{"formula": "triclinic Mn₁₂BP₂₃", "sg": "P1", "xc": "DFT-r2SCAN", "mean atomic volume [Å3/atom]": 13.7}
{"formula": "monoclinic K₃InO₃ (potassium indium oxide)", "sg": "C2/m", "xc": "DFT-r2SCAN", "mean atomic volume [Å3/atom]": 19.8}